{"compound": "filled skutterudite Co4SnSb12", "method": "r2SCAN", "interband contribution to ε2 at 3 eV": 26, "interband contribution to ε2 at 5 eV": 7.7}
{"compound": "MgPdGa", "space_group": "Pnma", "method": "r2SCAN", "interband contribution to ε2 at 3 eV": 8.8, "interband contribution to ε2 at 5 eV": 5.3}
{"compound": "Cr5Ir", "space_group": "Cmmm, no. 65", "method": "r2SCAN", "interband contribution to ε2 at 0.5 eV": 35, "interband contribution to ε2 at 0.75 eV": 33, "interband contribution to ε2 at 1 eV": 29, "interband contribution to ε2 at 1.25 eV": 30, "interband contribution to ε2 at 1.5 eV": 36, "interband contribution to ε2 at 2 eV": 24}
{"compound": "Ni2PtSn", "space_group": "P4/mmm, no. 123", "method": "r2SCAN", "interband contribution to ε2 at 3 eV": 12, "interband contribution to ε2 at 5 eV": 7.5}
{"compound": "Mg2NiSn", "space_group": "P63/mmc", "method": "r2SCAN", "interband contribution to ε2 at 0.5 eV": 13, "interband contribution to ε2 at 0.75 eV": 7.7, "interband contribution to ε2 at 1 eV": 11, "interband contribution to ε2 at 1.25 eV": 23, "interband contribution to ε2 at 1.5 eV": 26, "interband contribution to ε2 at 2 eV": 25}
{"compound": "Ag4Ga2Al3", "space_group": "P3m1, no. 156", "method": "r2SCAN", "interband contribution to ε2 at 0.5 eV": 118, "interband contribution to ε2 at 0.75 eV": 115, "interband contribution to ε2 at 1 eV": 73, "interband contribution to ε2 at 1.25 eV": 45, "interband contribution to ε2 at 1.5 eV": 35, "interband contribution to ε2 at 2 eV": 19}
{"compound": "RhPt", "space_group": "Pmmn, no. 59", "method": "r2SCAN", "interband contribution to ε2 at 3 eV": 12, "interband contribution to ε2 at 5 eV": 4.1}
{"compound": "BaAu4Ga4", "space_group": "P42/nmc", "method": "r2SCAN", "interband contribution to ε2 at 3 eV": 11, "interband contribution to ε2 at 5 eV": 4.2}
{"compound": "ScHfZn3", "space_group": "Cmcm, no. 63", "method": "r2SCAN", "interband contribution to ε2 at 3 eV": 8.6, "interband contribution to ε2 at 5 eV": 10}
{"compound": "Hf3ZrZn4", "space_group": "P4/mmm, no. 123", "method": "r2SCAN", "interband contribution to ε2 at 0.5 eV": 45, "interband contribution to ε2 at 0.75 eV": 38, "interband contribution to ε2 at 1 eV": 30, "interband contribution to ε2 at 1.25 eV": 24, "interband contribution to ε2 at 1.5 eV": 27, "interband contribution to ε2 at 2 eV": 27}
{"compound": "RhAgZn2", "space_group": "P4/mmm", "method": "r2SCAN", "interband contribution to ε2 at 3 eV": 13, "interband contribution to ε2 at 5 eV": 5.8}
{"compound": "Sr2NiAuN", "space_group": "P4/mmm", "method": "r2SCAN", "interband contribution to ε2 at 3 eV": 6.1, "interband contribution to ε2 at 5 eV": 4.8}
{"compound": "AuZn5", "space_group": "Cm, no. 8", "method": "r2SCAN", "interband contribution to ε2 at 3 eV": 15, "interband contribution to ε2 at 5 eV": 2.6}
{"compound": "Pd5Si3", "space_group": "C2/c, no. 15", "method": "r2SCAN", "interband contribution to ε2 at 0.5 eV": 73, "interband contribution to ε2 at 0.75 eV": 44, "interband contribution to ε2 at 1 eV": 32, "interband contribution to ε2 at 1.25 eV": 26, "interband contribution to ε2 at 1.5 eV": 22, "interband contribution to ε2 at 2 eV": 18}
{"compound": "HfIrZn11", "space_group": "C2/m, no. 12", "method": "r2SCAN", "interband contribution to ε2 at 3 eV": 18, "interband contribution to ε2 at 5 eV": 8.1}
{"compound": "PtTe2Se2", "space_group": "C2/m, no. 12", "method": "r2SCAN+rVV10", "interband contribution to ε2 at 3 eV": 11, "interband contribution to ε2 at 5 eV": 6.2}
{"compound": "La2Ir3AuSi4", "space_group": "P-4m2, no. 115", "method": "r2SCAN", "interband contribution to ε2 at 3 eV": 10, "interband contribution to ε2 at 5 eV": 9.7}
{"compound": "Zr3Ni2PtZn3", "space_group": "P-62m, no. 189", "method": "r2SCAN", "interband contribution to ε2 at 0.5 eV": 108, "interband contribution to ε2 at 0.75 eV": 40, "interband contribution to ε2 at 1 eV": 23, "interband contribution to ε2 at 1.25 eV": 20, "interband contribution to ε2 at 1.5 eV": 14, "interband contribution to ε2 at 2 eV": 29}
{"compound": "NbGaAl", "space_group": "Cmcm, no. 63", "method": "r2SCAN", "interband contribution to ε2 at 3 eV": 17, "interband contribution to ε2 at 5 eV": 17}
{"compound": "PdAg2Zn", "space_group": "P4/mmm, no. 123", "method": "r2SCAN", "interband contribution to ε2 at 3 eV": 9.6, "interband contribution to ε2 at 5 eV": 4.6}
{"compound": "Ti4WAu3", "space_group": "P4/mmm", "method": "r2SCAN", "interband contribution to ε2 at 0.5 eV": 78, "interband contribution to ε2 at 0.75 eV": 46, "interband contribution to ε2 at 1 eV": 29, "interband contribution to ε2 at 1.25 eV": 24, "interband contribution to ε2 at 1.5 eV": 19, "interband contribution to ε2 at 2 eV": 23}
{"compound": "Sc8N5", "space_group": "R-3m", "method": "r2SCAN", "interband contribution to ε2 at 0.5 eV": 15, "interband contribution to ε2 at 0.75 eV": 20, "interband contribution to ε2 at 1 eV": 21, "interband contribution to ε2 at 1.25 eV": 19, "interband contribution to ε2 at 1.5 eV": 15, "interband contribution to ε2 at 2 eV": 6.2}
{"compound": "NiCoSe4", "space_group": "C2/m, no. 12", "method": "r2SCAN+rVV10", "interband contribution to ε2 at 3 eV": 11, "interband contribution to ε2 at 5 eV": 5.9}
{"compound": "NiAl6Ge2", "space_group": "P-62m, no. 189", "method": "r2SCAN", "interband contribution to ε2 at 0.5 eV": 60, "interband contribution to ε2 at 0.75 eV": 48, "interband contribution to ε2 at 1 eV": 48, "interband contribution to ε2 at 1.25 eV": 44, "interband contribution to ε2 at 1.5 eV": 46, "interband contribution to ε2 at 2 eV": 48}
{"compound": "Ca3AgAu6Ge4", "space_group": "Imm2, no. 44", "method": "r2SCAN", "interband contribution to ε2 at 0.5 eV": 46, "interband contribution to ε2 at 0.75 eV": 41, "interband contribution to ε2 at 1 eV": 33, "interband contribution to ε2 at 1.25 eV": 22, "interband contribution to ε2 at 1.5 eV": 22, "interband contribution to ε2 at 2 eV": 19}
{"compound": "TiVH4", "space_group": "P4/mmm, no. 123", "method": "r2SCAN", "interband contribution to ε2 at 3 eV": 10, "interband contribution to ε2 at 5 eV": 4.4}
{"compound": "Mg4PdPt5", "space_group": "Pmmm", "method": "r2SCAN", "interband contribution to ε2 at 3 eV": 10, "interband contribution to ε2 at 5 eV": 5.7}
{"compound": "LaMg2Cu2Ge2", "space_group": "R-3m, no. 166", "method": "r2SCAN", "interband contribution to ε2 at 0.5 eV": 3.8, "interband contribution to ε2 at 0.75 eV": 6.4, "interband contribution to ε2 at 1 eV": 16, "interband contribution to ε2 at 1.25 eV": 17, "interband contribution to ε2 at 1.5 eV": 22, "interband contribution to ε2 at 2 eV": 15}
{"compound": "MgIr", "space_group": "C2/m, no. 12", "method": "r2SCAN", "interband contribution to ε2 at 3 eV": 20, "interband contribution to ε2 at 5 eV": 8.3}
{"compound": "MoZn2", "space_group": "Fd-3m, no. 227", "method": "r2SCAN", "interband contribution to ε2 at 0.5 eV": 56, "interband contribution to ε2 at 0.75 eV": 31, "interband contribution to ε2 at 1 eV": 36, "interband contribution to ε2 at 1.25 eV": 38, "interband contribution to ε2 at 1.5 eV": 28, "interband contribution to ε2 at 2 eV": 25}
{"compound": "ThPt2Si2", "space_group": "P4/nmm", "method": "r2SCAN", "interband contribution to ε2 at 0.5 eV": 39, "interband contribution to ε2 at 0.75 eV": 27, "interband contribution to ε2 at 1 eV": 20, "interband contribution to ε2 at 1.25 eV": 15, "interband contribution to ε2 at 1.5 eV": 15, "interband contribution to ε2 at 2 eV": 18}
{"compound": "Y2Pd4InGa3", "space_group": "P-4m2, no. 115", "method": "r2SCAN", "interband contribution to ε2 at 0.5 eV": 90, "interband contribution to ε2 at 0.75 eV": 47, "interband contribution to ε2 at 1 eV": 31, "interband contribution to ε2 at 1.25 eV": 28, "interband contribution to ε2 at 1.5 eV": 16, "interband contribution to ε2 at 2 eV": 9.1}